perovskite CaZrS3 [Pnma], Ca on Zr's site / hybrid DFT (HSE06) (remark: further charges may be stable) / transition level (0/2-) above Ev 0.41 eV / transition level (0/2-) below Ec 1.62 eV